First-principles data

We ran binary-encounter-Bethe (BEB) theory on G0W0 levels//ωB97X-D3(BJ) on gaseous OsO2Cl (name: chlorodioxoosmium) (remark: not checked against measurements) and found that its 100 eV total electron ionisation (EI) cross-section is 10.9 Å², its 200 eV total electron ionisation (EI) cross-section is 9.04 Å², its 500 eV total electron ionisation (EI) cross-section is 5.52 Å² and its 1000 eV total electron ionisation (EI) cross-section is 3.40 Å².
We ran binary-encounter-Bethe (BEB) theory on G0W0 levels//ωB97X-D3(BJ) on gaseous TaF5(SMe2) (name: (dimethyl sulfide)pentafluorotantalum) (remark: not checked against measurements) and found that its 100 eV total electron ionisation (EI) cross-section is 18.6 Å², its 200 eV total electron ionisation (EI) cross-section is 16.1 Å², its 500 eV total electron ionisation (EI) cross-section is 10.2 Å² and its 1000 eV total electron ionisation (EI) cross-section is 6.36 Å².
When gaseous SiOCl(OH) (name: chloro(hydroxo)oxosilicon) is calculated with binary-encounter-Bethe (BEB) theory on G0W0 levels//ωB97X-D3(BJ) (remark: not checked against measurements), the 100 eV total electron ionisation (EI) cross-section is 9.10 Å², the 200 eV total electron ionisation (EI) cross-section is 7.46 Å², the 500 eV total electron ionisation (EI) cross-section is 4.49 Å² and the 1000 eV total electron ionisation (EI) cross-section is 2.74 Å².
We ran binary-encounter-Bethe (BEB) theory on G0W0 levels//ωB97X-D3(BJ) on gaseous HfOCl2 (name: dichlorooxohafnium) (remark: not checked against measurements) and found that its 100 eV total electron ionisation (EI) cross-section is 12.2 Å², its 200 eV total electron ionisation (EI) cross-section is 9.71 Å², its 500 eV total electron ionisation (EI) cross-section is 5.70 Å² and its 1000 eV total electron ionisation (EI) cross-section is 3.46 Å².
When gaseous BCl(OH2) (name: aquachloroboron) is calculated with binary-encounter-Bethe (BEB) theory on G0W0 levels//ωB97X-D3(BJ) (remark: not checked against measurements), the 100 eV total electron ionisation (EI) cross-section is 7.45 Å², the 200 eV total electron ionisation (EI) cross-section is 5.95 Å², the 500 eV total electron ionisation (EI) cross-section is 3.51 Å² and the 1000 eV total electron ionisation (EI) cross-section is 2.14 Å².
When gaseous PH2Br (name: bromophosphine) is calculated with binary-encounter-Bethe (BEB) theory on G0W0 levels//ωB97X-D3(BJ) (remark: not checked against measurements), the 100 eV total electron ionisation (EI) cross-section is 8.21 Å², the 200 eV total electron ionisation (EI) cross-section is 6.05 Å², the 500 eV total electron ionisation (EI) cross-section is 3.35 Å² and the 1000 eV total electron ionisation (EI) cross-section is 1.98 Å².
We ran binary-encounter-Bethe (BEB) theory on G0W0 levels//ωB97X-D3(BJ) on gaseous ZrH3(SH) (name: trihydrido(sulfanyl)zirconium) (remark: not checked against measurements) and found that its 100 eV total electron ionisation (EI) cross-section is 9.97 Å², its 200 eV total electron ionisation (EI) cross-section is 7.49 Å², its 500 eV total electron ionisation (EI) cross-section is 4.23 Å² and its 1000 eV total electron ionisation (EI) cross-section is 2.52 Å².
When gaseous TaCl5(NH3) (name: amminepentachlorotantalum) is calculated with binary-encounter-Bethe (BEB) theory on G0W0 levels//ωB97X-D3(BJ) (remark: not checked against measurements), the 100 eV total electron ionisation (EI) cross-section is 23.9 Å², the 200 eV total electron ionisation (EI) cross-section is 18.5 Å², the 500 eV total electron ionisation (EI) cross-section is 10.6 Å² and the 1000 eV total electron ionisation (EI) cross-section is 6.39 Å².
When gaseous HNO (name: nitroxyl) is calculated with binary-encounter-Bethe (BEB) theory on G0W0 levels//ωB97X-D3(BJ) (remark: not checked against measurements), the 100 eV total electron ionisation (EI) cross-section is 3.60 Å², the 200 eV total electron ionisation (EI) cross-section is 3.11 Å², the 500 eV total electron ionisation (EI) cross-section is 1.95 Å² and the 1000 eV total electron ionisation (EI) cross-section is 1.21 Å².
When gaseous InF3(thf) (name: trifluoro(tetrahydrofuran)indium) is calculated with binary-encounter-Bethe (BEB) theory on G0W0 levels//ωB97X-D3(BJ) (remark: not checked against measurements), the 100 eV total electron ionisation (EI) cross-section is 18.9 Å², the 200 eV total electron ionisation (EI) cross-section is 16.5 Å², the 500 eV total electron ionisation (EI) cross-section is 10.4 Å² and the 1000 eV total electron ionisation (EI) cross-section is 6.55 Å².
When gaseous POCl2 (name: dichlorooxophosphorus) is calculated with binary-encounter-Bethe (BEB) theory on G0W0 levels//ωB97X-D3(BJ) (remark: not checked against measurements), the 100 eV total electron ionisation (EI) cross-section is 10.5 Å², the 200 eV total electron ionisation (EI) cross-section is 8.36 Å², the 500 eV total electron ionisation (EI) cross-section is 4.89 Å² and the 1000 eV total electron ionisation (EI) cross-section is 2.96 Å².
When gaseous VOBr2 (name: dibromooxovanadium) is calculated with binary-encounter-Bethe (BEB) theory on G0W0 levels//ωB97X-D3(BJ) (remark: not checked against measurements), the 100 eV total electron ionisation (EI) cross-section is 12.4 Å², the 200 eV total electron ionisation (EI) cross-section is 9.85 Å², the 500 eV total electron ionisation (EI) cross-section is 5.82 Å² and the 1000 eV total electron ionisation (EI) cross-section is 3.54 Å².
When gaseous IrFCl3 (name: trichlorofluoroiridium) is calculated with binary-encounter-Bethe (BEB) theory on G0W0 levels//ωB97X-D3(BJ) (remark: not checked against measurements), the 100 eV total electron ionisation (EI) cross-section is 16.0 Å², the 200 eV total electron ionisation (EI) cross-section is 12.9 Å², the 500 eV total electron ionisation (EI) cross-section is 7.72 Å² and the 1000 eV total electron ionisation (EI) cross-section is 4.71 Å².
We ran binary-encounter-Bethe (BEB) theory on G0W0 levels//ωB97X-D3(BJ) on gaseous CoHF2 (name: difluorohydridocobalt) (remark: not checked against measurements) and found that its 100 eV total electron ionisation (EI) cross-section is 6.22 Å², its 200 eV total electron ionisation (EI) cross-section is 5.91 Å², its 500 eV total electron ionisation (EI) cross-section is 4.10 Å² and its 1000 eV total electron ionisation (EI) cross-section is 2.68 Å².
When gaseous [AlBr3]2 (name: aluminium tribromide dimer) is calculated with binary-encounter-Bethe (BEB) theory on G0W0 levels//ωB97X-D3(BJ) (remark: not checked against measurements), the 100 eV total electron ionisation (EI) cross-section is 27.2 Å², the 200 eV total electron ionisation (EI) cross-section is 20.2 Å², the 500 eV total electron ionisation (EI) cross-section is 11.2 Å² and the 1000 eV total electron ionisation (EI) cross-section is 6.62 Å².
When gaseous CF3CHO (name: trifluoroacetaldehyde) is calculated with binary-encounter-Bethe (BEB) theory on G0W0 levels//ωB97X-D3(BJ) (remark: not checked against measurements), the 100 eV total electron ionisation (EI) cross-section is 8.17 Å², the 200 eV total electron ionisation (EI) cross-section is 7.45 Å², the 500 eV total electron ionisation (EI) cross-section is 4.89 Å² and the 1000 eV total electron ionisation (EI) cross-section is 3.11 Å².
When gaseous RuOCl3 (name: trichlorooxoruthenium) is calculated with binary-encounter-Bethe (BEB) theory on G0W0 levels//ωB97X-D3(BJ) (remark: not checked against measurements), the 100 eV total electron ionisation (EI) cross-section is 15.9 Å², the 200 eV total electron ionisation (EI) cross-section is 12.7 Å², the 500 eV total electron ionisation (EI) cross-section is 7.54 Å² and the 1000 eV total electron ionisation (EI) cross-section is 4.58 Å².
We ran binary-encounter-Bethe (BEB) theory on G0W0 levels//ωB97X-D3(BJ) on gaseous ZrF4(NHMe2) (name: (dimethylamine)tetrafluorozirconium) (remark: not checked against measurements) and found that its 100 eV total electron ionisation (EI) cross-section is 16.4 Å², its 200 eV total electron ionisation (EI) cross-section is 14.4 Å², its 500 eV total electron ionisation (EI) cross-section is 9.09 Å² and its 1000 eV total electron ionisation (EI) cross-section is 5.69 Å².
We ran binary-encounter-Bethe (BEB) theory on G0W0 levels//ωB97X-D3(BJ) on gaseous BF3(py) (name: trifluoro(pyridine)boron) (remark: not checked against measurements) and found that its 100 eV total electron ionisation (EI) cross-section is 16.9 Å², its 200 eV total electron ionisation (EI) cross-section is 14.4 Å², its 500 eV total electron ionisation (EI) cross-section is 8.99 Å² and its 1000 eV total electron ionisation (EI) cross-section is 5.59 Å².
We ran binary-encounter-Bethe (BEB) theory on G0W0 levels//ωB97X-D3(BJ) on gaseous WF5(NH2) (name: amidopentafluorotungsten) (remark: not checked against measurements) and found that its 100 eV total electron ionisation (EI) cross-section is 12.4 Å², its 200 eV total electron ionisation (EI) cross-section is 11.3 Å², its 500 eV total electron ionisation (EI) cross-section is 7.39 Å² and its 1000 eV total electron ionisation (EI) cross-section is 4.69 Å².
We ran binary-encounter-Bethe (BEB) theory on G0W0 levels//ωB97X-D3(BJ) on gaseous SiF2I2 (name: difluorodiiodosilane) (remark: not checked against measurements) and found that its 100 eV total electron ionisation (EI) cross-section is 13.8 Å², its 200 eV total electron ionisation (EI) cross-section is 10.7 Å², its 500 eV total electron ionisation (EI) cross-section is 6.27 Å² and its 1000 eV total electron ionisation (EI) cross-section is 3.80 Å².
When gaseous YCl2I (name: dichloroiodoyttrium) is calculated with binary-encounter-Bethe (BEB) theory on G0W0 levels//ωB97X-D3(BJ) (remark: not checked against measurements), the 100 eV total electron ionisation (EI) cross-section is 15.5 Å², the 200 eV total electron ionisation (EI) cross-section is 11.6 Å², the 500 eV total electron ionisation (EI) cross-section is 6.54 Å² and the 1000 eV total electron ionisation (EI) cross-section is 3.89 Å².
When gaseous SnO(OH) (name: hydroxooxotin) is calculated with binary-encounter-Bethe (BEB) theory on G0W0 levels//ωB97X-D3(BJ) (remark: not checked against measurements), the 100 eV total electron ionisation (EI) cross-section is 7.32 Å², the 200 eV total electron ionisation (EI) cross-section is 5.95 Å², the 500 eV total electron ionisation (EI) cross-section is 3.56 Å² and the 1000 eV total electron ionisation (EI) cross-section is 2.18 Å².
When gaseous BMe2(OSiH3) (name: dimethyl(siloxy)borane) is calculated with binary-encounter-Bethe (BEB) theory on G0W0 levels//ωB97X-D3(BJ) (remark: not checked against measurements), the 100 eV total electron ionisation (EI) cross-section is 13.5 Å², the 200 eV total electron ionisation (EI) cross-section is 10.6 Å², the 500 eV total electron ionisation (EI) cross-section is 6.18 Å² and the 1000 eV total electron ionisation (EI) cross-section is 3.74 Å².